Relaxed structures from a DFT study of these cases:
- the N-N pair (N off-centre on a vacant Ni site) in NiSi (Pnma); MnP type structure, 96-site supercell
- N off-centre on a vacant Ni site in NiSi (Pnma); MnP type structure, 96-site supercell

They can include metastable forms, forms that only their symmetry keeps from distorting, and reference structures, such as a clean host or a free molecule. Many lattices were held, and may come from another functional. Learned potentials proposed many of the starting structures, and made any amorphous part.

A supercell with N in place of Ni and N in place of Ni (2 N, 46 Ni and 48 Si atoms), relaxed in r2SCAN:
96
Lattice="0 0 -11.1399 0 -10.0301 -5.5699 -10.2255 0 -5.5699" pbc="T T T"
Ni -10.186 -9.253 -21.223
Si -9.335 -9.224 -19.023
Si -9.273 -5.812 -18.992
Ni -7.725 -7.519 -18.437
Ni -5.166 -7.491 -17.765
Si -6.774 -5.803 -17.176
Si -6.759 -9.126 -17.127
Si -3.485 -7.488 -16.267
Si -8.584 -7.478 -16.224
Si -8.641 -4.072 -16.186
Si -8.641 -0.943 -16.186
Ni -10.159 -9.175 -15.65
Ni -5.084 -9.161 -15.676
Ni -10.186 -5.792 -15.653
Ni -5.083 -5.776 -15.645
N -8.695 -2.508 -15.293
N -6.096 -2.508 -15.236
Ni -2.521 -9.162 -15.005
Ni -2.49 -5.883 -14.978
Ni -7.645 -5.753 -14.987
Ni -7.628 -9.178 -14.945
Si -6.058 -7.474 -14.406
Si -0.884 -7.545 -14.388
Si -6.133 -4.077 -14.415
Si -6.133 -0.938 -14.415
Si -4.189 -9.131 -13.526
Si -4.223 -5.874 -13.485
Si -9.335 -5.821 -13.453
Si -8.889 -2.508 -13.513
Si -9.273 -9.233 -13.422
Si -4.047 -2.508 -13.369
Ni -7.725 -7.526 -12.867
Ni -2.58 -7.526 -12.881
Ni -2.612 -4.265 -12.911
Ni -2.612 -0.75 -12.911
Ni -7.704 -4.315 -12.786
Ni -7.704 -0.7 -12.786
Ni -5.181 -4.154 -12.27
Ni -5.181 -0.861 -12.27
Ni -5.166 -7.554 -12.195
Ni -0.034 -7.509 -12.19
Ni -0.049 -4.176 -12.203
Si -6.796 -2.508 -11.655
Si -1.797 -2.508 -11.733
Si -6.774 -9.243 -11.606
Si -1.602 -9.217 -11.607
Si -6.759 -5.92 -11.557
Si -1.639 -5.86 -11.598
Si -8.584 -7.567 -10.654
Si -3.485 -7.557 -10.697
Si -8.588 -4.199 -10.652
Si -3.528 -4.21 -10.702
Si -8.588 -0.816 -10.652
Si -3.528 -0.805 -10.702
Ni -0.322 -2.508 -10.181
Ni -5.083 -9.269 -10.075
Ni -10.159 -5.87 -10.08
Ni -5.084 -5.884 -10.106
Ni -10.179 -2.508 -10.089
Ni -5.099 -2.508 -10.098
Ni -7.645 -9.292 -9.417
Ni -2.49 -9.162 -9.408
Ni -7.628 -5.867 -9.375
Ni -2.521 -5.884 -9.435
Ni -7.613 -2.508 -9.404
Ni -2.633 -2.508 -9.428
Si -6.058 -7.571 -8.836
Si -0.884 -7.5 -8.818
Si -6.04 -4.196 -8.813
Si -1.001 -4.167 -8.829
Si -6.04 -0.819 -8.813
Si -1.001 -0.848 -8.829
Si -4.189 -5.914 -7.956
Si -4.223 -9.171 -7.915
Si -9.326 -2.508 -7.89
Si -4.23 -2.508 -7.833
Ni -2.58 -7.519 -7.311
Ni -2.61 -4.197 -7.293
Ni -2.61 -0.818 -7.293
Ni -7.634 -3.959 -7.129
Ni -7.634 -1.056 -7.129
Ni -5.102 -4.313 -6.68
Ni -0.008 -4.058 -6.698
Ni -0.008 -0.957 -6.698
Ni -5.102 -0.702 -6.68
Ni -0.034 -7.536 -6.62
Si -1.639 -9.185 -6.028
Si -1.602 -5.828 -6.037
Si -1.671 -2.508 -6.037
Si -6.175 -2.508 -5.87
Si -3.478 -4.181 -5.088
Si -3.478 -0.834 -5.088
Ni -2.506 -2.508 -3.853
Si -0.89 -4.201 -3.256
Si -0.89 -0.814 -3.256
Ni -0.049 -0.839 -1.063

A supercell with N in place of Ni and N in place of Ni (2 N, 46 Ni and 48 Si atoms), relaxed in r2SCAN:
96
Lattice="0 0 -11.1399 0 -10.0301 -5.5699 -10.2255 0 -5.5699" pbc="T T T"
Ni -10.155 -9.142 -21.25
Si -9.273 -9.172 -19.043
Si -9.297 -5.857 -19.048
Ni -7.693 -7.509 -18.423
Ni -5.155 -7.505 -17.712
Si -6.739 -9.201 -17.159
Si -6.731 -5.819 -17.162
Si -8.641 -4.192 -16.271
Si -8.565 -7.469 -16.238
Si -3.5 -7.521 -16.201
Si -8.642 -0.839 -16.226
Ni -10.205 -5.861 -15.662
Ni -5.085 -9.261 -15.576
Ni -10.157 -9.156 -15.641
Ni -5.066 -5.741 -15.633
N -6.017 -2.415 -15.406
Ni -2.547 -9.205 -14.965
Ni -7.64 -9.131 -14.968
Ni -2.514 -5.874 -14.955
Ni -7.612 -5.775 -14.976
Ni -7.888 -2.536 -14.932
Si -5.992 -4.021 -14.469
Si -6.021 -0.873 -14.458
Si -6.027 -7.478 -14.417
Si -0.921 -7.538 -14.374
Si -9.305 -5.835 -13.476
Si -4.234 -9.353 -13.38
Si -9.304 -9.183 -13.433
Si -4.199 -5.896 -13.433
Si -9.392 -2.541 -13.378
Si -3.979 -2.49 -13.351
Ni -2.613 -7.598 -12.874
Ni -7.712 -7.5 -12.895
Ni -7.679 -4.168 -12.884
Ni -2.585 -4.242 -12.882
Ni -7.699 -0.83 -12.871
Ni -2.566 -0.757 -12.883
Ni -5.14 -4.112 -12.274
Ni -5.154 -0.875 -12.252
Ni -5.159 -7.632 -12.217
Ni -0.021 -7.513 -12.188
Ni -0.068 -4.217 -12.209
Ni -10.213 -0.8 -12.185
Si -6.728 -9.231 -11.61
Si -1.585 -9.181 -11.578
Si -6.725 -5.853 -11.649
Si -1.66 -5.904 -11.611
Si -6.774 -2.504 -11.582
Si -1.661 -2.516 -11.636
Si -3.494 -7.555 -10.687
Si -8.539 -7.537 -10.712
Si -8.587 -4.218 -10.708
Si -3.487 -4.173 -10.691
Si -3.452 -0.839 -10.697
Si -8.564 -0.827 -10.644
Ni -10.178 -5.882 -10.09
Ni -5.071 -5.869 -10.137
Ni -10.185 -2.515 -10.079
Ni -0.013 -2.544 -10.095
Ni -5.074 -9.176 -10.005
Ni -5.071 -2.468 -10.027
Ni -7.6 -9.219 -9.421
Ni -2.514 -9.199 -9.434
Ni -7.62 -5.865 -9.429
Ni -2.532 -5.864 -9.427
Ni -7.659 -2.586 -9.397
Ni -2.526 -2.513 -9.409
Si -6.246 -0.854 -8.929
Si -0.833 -0.803 -8.901
Si -6.022 -7.503 -8.793
Si -0.928 -7.516 -8.802
Si -6.033 -4.223 -8.849
Si -0.952 -4.201 -8.806
Si -4.192 -9.151 -7.861
Si -4.203 -5.87 -7.917
Si -9.346 -2.53 -7.877
Si -4.204 -2.47 -7.822
Ni -2.605 -7.508 -7.281
Ni -7.711 -4.174 -7.276
Ni -2.625 -4.154 -7.289
Ni -2.338 -0.807 -7.348
Ni -7.677 -0.912 -7.21
N -4.208 -0.928 -6.873
Ni -5.152 -4.198 -6.705
Ni -0.048 -7.491 -6.619
Ni -0.07 -4.231 -6.599
Si -1.583 -2.504 -6.054
Si -1.639 -9.155 -6.002
Si -1.686 -5.836 -5.998
Si -6.583 -2.534 -5.986
Si -3.642 -0.809 -5.154
Si -3.497 -4.142 -5.099
Ni -2.549 -2.431 -3.93
Si -0.922 -4.191 -3.277
Si -0.879 -0.814 -3.263
Ni -0.041 -0.829 -1.061

A supercell with N in place of Ni and N in place of Ni (2 N, 46 Ni and 48 Si atoms), relaxed in r2SCAN:
96
Lattice="0 0 -11.1399 0 -10.0301 -5.5699 -10.2255 0 -5.5699" pbc="T T T"
Ni -10.159 -9.216 -21.223
Si -9.264 -9.177 -19.016
Si -9.275 -5.829 -19.01
Ni -7.648 -7.403 -18.363
Ni -5.135 -7.646 -17.844
Si -6.784 -9.177 -17.201
Si -6.305 -5.815 -17.092
Si -3.493 -7.501 -16.254
Si -8.614 -7.472 -16.24
Si -8.698 -4.179 -16.23
Si -8.614 -0.886 -16.24
Ni -10.159 -9.172 -15.653
Ni -5.102 -9.081 -15.681
N -6.044 -5.72 -15.312
N -6.044 -2.639 -15.312
Ni -2.501 -9.191 -14.991
Ni -7.612 -9.116 -14.988
Ni -2.51 -5.853 -14.992
Ni -7.928 -5.801 -14.871
Ni -7.928 -2.557 -14.871
Si -0.876 -7.54 -14.391
Si -6.059 -7.364 -14.438
Si -6.156 -4.179 -14.362
Si -6.059 -0.994 -14.438
Si -4.197 -9.135 -13.539
Si -9.264 -9.212 -13.446
Si -9.458 -5.852 -13.354
Si -9.458 -2.506 -13.354
Si -4.016 -5.865 -13.34
Si -4.016 -2.494 -13.34
Ni -2.558 -7.58 -12.888
Ni -7.727 -7.51 -12.856
Ni -2.542 -4.179 -12.886
Ni -7.727 -0.849 -12.856
Ni -2.558 -0.779 -12.888
Ni -7.784 -4.179 -12.807
Ni -5.173 -7.491 -12.271
Ni -5.162 -4.179 -12.32
Ni -5.173 -0.868 -12.271
Ni -0.024 -7.524 -12.2
Ni -0.038 -4.179 -12.21
Si -6.784 -9.211 -11.631
Si -1.644 -9.199 -11.572
Si -1.654 -5.874 -11.623
Si -6.8 -5.846 -11.596
Si -6.8 -2.513 -11.596
Si -1.654 -2.485 -11.623
Si -8.571 -7.556 -10.653
Si -3.511 -7.559 -10.704
Si -3.485 -4.179 -10.705
Si -8.571 -0.803 -10.653
Si -3.511 -0.799 -10.704
Si -8.613 -4.179 -10.631
Ni -5.076 -5.864 -10.15
Ni -5.076 -2.494 -10.15
Ni -5.102 -9.307 -10.111
Ni -10.179 -5.879 -10.083
Ni -0.033 -5.863 -10.074
Ni -10.179 -2.48 -10.083
Ni -0.033 -2.496 -10.074
Ni -7.612 -9.273 -9.418
Ni -2.501 -9.198 -9.421
Ni -7.603 -5.855 -9.387
Ni -2.539 -5.884 -9.436
Ni -7.603 -2.504 -9.387
Ni -2.539 -2.474 -9.436
Si -6.039 -7.571 -8.869
Si -6.011 -4.179 -8.863
Si -6.039 -0.787 -8.869
Si -0.929 -7.551 -8.8
Si -0.977 -4.179 -8.824
Si -0.929 -0.808 -8.8
Si -4.197 -9.253 -7.969
Si -4.206 -5.928 -7.926
Si -9.275 -2.53 -7.87
Si -4.206 -2.43 -7.926
Ni -2.611 -7.556 -7.311
Ni -2.62 -4.179 -7.328
Ni -2.611 -0.803 -7.311
Ni -7.648 -0.955 -7.223
Ni -7.58 -4.179 -7.134
Ni -5.037 -4.179 -6.793
Ni -5.135 -0.712 -6.704
Ni -0.059 -7.574 -6.591
Ni -0.12 -4.179 -6.564
Ni -0.059 -0.785 -6.591
Si -1.644 -9.19 -6.002
Si -1.672 -5.873 -6.034
Si -6.305 -2.544 -5.952
Si -1.672 -2.485 -6.034
Si -3.451 -4.179 -5.156
Si -3.493 -0.857 -5.115
Ni -2.51 -2.505 -3.852
Si -0.864 -4.179 -3.268
Si -0.876 -0.819 -3.251
Ni -0.024 -0.834 -1.06

A supercell with N in place of Ni and N in place of Ni (2 N, 46 Ni and 48 Si atoms), relaxed in r2SCAN:
96
Lattice="0 0 -11.1399 0 -10.0301 -5.5699 -10.2255 0 -5.5699" pbc="T T T"
Si -9.257 -9.216 -19.025
Si -9.278 -5.848 -19.016
Ni -7.708 -7.517 -18.454
Ni -5.175 -7.46 -17.804
Si -6.734 -9.165 -17.19
Si -6.796 -5.815 -17.169
Si -3.501 -7.427 -16.339
Si -8.633 -0.851 -16.256
Si -8.558 -7.504 -16.241
Si -8.694 -4.131 -16.223
Ni -5.063 -9.154 -15.71
Ni -10.185 -5.86 -15.664
Ni -5.095 -5.778 -15.653
Ni -0.027 -9.334 -15.569
Ni -10.149 -9.164 -15.633
N -6.053 -2.519 -15.317
Ni -2.55 -9.023 -15.074
Ni -7.582 -9.159 -14.955
Ni -2.478 -5.903 -14.978
Ni -7.642 -5.778 -14.981
Ni -7.93 -2.495 -14.906
Si -0.871 -7.558 -14.385
Si -6.033 -7.484 -14.402
Si -6.049 -4.101 -14.43
Si -6.023 -0.928 -14.414
Si -4.182 -9.13 -13.537
Si -4.18 -5.899 -13.483
Si -9.33 -5.816 -13.459
Si -9.266 -9.209 -13.439
Si -9.392 -2.48 -13.339
Si -3.987 -2.502 -13.33
Ni -2.572 -7.58 -12.874
Ni -7.727 -7.504 -12.873
Ni -2.563 -4.254 -12.924
Ni -7.724 -4.171 -12.866
Ni -2.57 -0.773 -12.871
Ni -7.661 -0.848 -12.837
Ni -5.147 -4.168 -12.29
Ni -0.024 -7.571 -12.194
Ni -5.182 -7.53 -12.197
Ni -0.05 -4.19 -12.214
Ni -5.135 -0.861 -12.239
Ni -10.011 -0.775 -12.057
Si -1.631 -9.255 -11.607
Si -6.791 -9.212 -11.621
Si -1.616 -5.893 -11.629
Si -6.782 -5.846 -11.622
Si -6.739 -2.537 -11.582
Si -1.667 -2.526 -11.629
Si -3.483 -4.245 -10.757
Si -8.611 -7.579 -10.653
Si -3.49 -7.559 -10.703
Si -8.586 -4.177 -10.669
Si -8.46 -0.833 -10.562
Si -3.469 -0.818 -10.624
Ni -5.087 -5.87 -10.152
Ni -5.107 -9.245 -10.079
Ni -10.159 -5.874 -10.094
Ni -10.181 -2.509 -10.073
Ni -5.047 -2.52 -10.085
Ni -0.092 -2.361 -9.966
Ni -2.513 -9.233 -9.471
Ni -2.499 -5.881 -9.454
Ni -2.579 -2.629 -9.467
Ni -7.627 -9.259 -9.417
Ni -7.624 -5.859 -9.418
Ni -7.573 -2.541 -9.369
Si -6.05 -7.54 -8.855
Si -0.887 -7.527 -8.825
Si -6.004 -4.208 -8.821
Si -0.942 -4.177 -8.821
Si -5.986 -0.81 -8.838
Si -1.452 -0.805 -8.707
Si -4.17 -5.887 -7.99
Si -4.194 -9.17 -7.903
Si -9.315 -2.513 -7.89
Si -4.199 -2.504 -7.823
Ni -2.581 -7.518 -7.363
Ni -2.611 -4.118 -7.283
Ni -7.66 -4.058 -7.21
Ni -7.646 -0.957 -7.228
N -1.676 -0.814 -6.913
Ni -5.132 -4.337 -6.685
Ni -5.113 -0.714 -6.705
Ni -0.036 -7.52 -6.628
Ni -0.082 -4.158 -6.596
Si -1.645 -2.423 -6.06
Si -1.629 -9.153 -6.044
Si -1.638 -5.839 -6.047
Si -6.302 -2.51 -5.962
Si -3.48 -4.214 -5.101
Si -3.705 -0.914 -4.951
Ni -2.53 -2.496 -3.91
Si -0.879 -4.2 -3.279
Si -0.877 -0.819 -3.259
Ni -0.059 -0.832 -1.055
